TmPt4In (F-43m) was studied in r²SCAN (remark: 4f moments left out), where its magnetic moment per atom equals 0.00 μB per atom.
Within r²SCAN, monoclinic Ca$_2$CrO$_6$Ru (P2$_1$/c, No. 14) is found to have a magnetic moment per atom of 0.40 μB per atom.
LaGaO3 (I4/mcm) was studied in r²SCAN, where its magnetic moment per atom equals 0.00 μB per atom.
Within r²SCAN, triclinic Ca$_3$Mn$_4$N$_7$ (P1, No. 1) is found to have a magnetic moment per atom of 0.93 μB per atom.